Formula  Space group  System  Method  Remark  Result
Rh3Ni4  -  (001) film, about 12 Å thick ({100} on the underlying cubic axes), with Ir for the outermost Rh  HISS  -  magnetization M 1.07 μ_B/atom
MgVCo2  P4/mmm  -  PET-OMat-S (machine-learned potential)  -  heat of formation -0.10 eV atom⁻¹
BeCd4SSe4  R3m  (11-20) surface plane, 8.2 Å film  r2SCAN+D3(BJ)  -  IP 6.05 eV
RuIrCo  I4mm  Pd_{Ru} center, 1 in 9  PBEsol  -  substitution energy E_sub 0.19 eV
Zr5Pt3  P6_3/mcm  Mo_{Zr} center (8-fold site), 1 in 20  r2SCAN  -  substitution energy E_sub 0.41 eV
Rh4InSn6  I-42m  (001) surface plane, 9.7 Å film  r2SCAN  -  average nearest-neighbor distance ⟨dNN⟩ 2.600 angstrom; height difference between the highest and lowest nuclei in the film 8.706 angstrom; shortest interatomic contact 2.523 angstrom
Sr2FeO3  Immm  (001) surface plane, 12.4 Å film  HSE06  doubtful  calculated E_gap 1.39 eV
Ta7Ir6  R-3m  (10-11) surface, 4.5 Å film  HSE03  -  workfunction 4.26 eV
Cu2HgGeS2Te2  Fmm2  (110) surface, 8.7 Å film  PBEsol  doubtful: the gap is so narrow that the bands may be crossed or inverted  calculated minimum direct band gap 0.260 eV
Ir2RhCo3  P3m1  (11-20) surface, 6.6 Å film  vdW-DF-C09  -  DOS near EF (about ±0.2 eV) 1.334 states/eV per atom; spin polarization P close to the Fermi level -25.54 %; largest on-site spin moment 1.846 μB
Zn3Se2Te  I-4m2  Cl_{Se} center, 1 in 10  r2SCAN  -  calculated widest band gap in the vicinity of the Fermi level 1.480 eV; calculated ε(lowest unoccupied) − ε(highest occupied) 0.000 eV
Sn4GeS4Se  Cm  neutral Sn vacancy (site 1 of 4), 30-atom cell, from the pure elements  r2SCAN  doubtful: it includes the strain energy of another functional's geometry  formation energy E_f 0.01 eV
Ge7SSe2Te4  Cm  Bi substituting for Te (site 2 of 4), 1 in 12  PBEsol  doubtful: it relaxed to a cell whose proportions differ from the given one's by over 8%  substitution energy E_sub 1.12 eV
Sb2SSeI2  Pm  2D slab, 1 layer  PBEsol+D3(BJ)  doubtful  electron affinity χ 4.50 eV
FrZnAs  P-6m2  -  PET-MAD-S 1.6 (machine-learned potential)  without LO-TO splitting  highest-frequency Γ mode without LO–TO splitting 218 cm⁻¹
TaRu5Si4  P4/mmm  (101) surface plane, 8.6 Å film  HSE06  -  calculated E_gap 0.00 eV